| Crystal | Space group | System | Theory | Density of electronic states g(E) within roughly 0.2 eV on either side of the Fermi level [states/eV per atom] | Mean carrier speed at the Fermi energy [10⁵ m/s] |
|---|---|---|---|---|---|
| Ti2CN | R-3m | biaxial ε∥ = +2%, (0001) plane | TPSS | 0.333 | 5.846 |
| LiPtInPb | F-43m | - | PBE+SOC | 0.335 | 7.555 |